Compound & Symmetry & Theory & max. polar LO freq. [cm-1] \\
\hline
MoSbOF$_{9}$ & No. 14 & r²SCAN and r²SCAN+rVV10 & 1097 \\
Zr$_{2}$Pt$_{2}$GaSb & No. 122 & r²SCAN & 239 \\
La2GeMoO8 & I-4 & r²SCAN & 884 \\
Ca$_{2}$NiSbO$_{6}$ & No. 2 & r²SCAN+U and HSE06 & 742 \\
NaCrW$_{2}$O$_{8}$ & No. 13 & r²SCAN+U and HSE06 & 998 \\
AgMg$_{2}$F$_{5}$ & No. 63 & r²SCAN & 579 \\
Ca$_{2}$Ag$_{3}$TaO$_{6}$ & No. 12 & r²SCAN & 693 \\
Sr$_{6}$MnIn(BO$_{3}$)$_{6}$ & No. 2 & r²SCAN+U and HSE06 & 1368 \\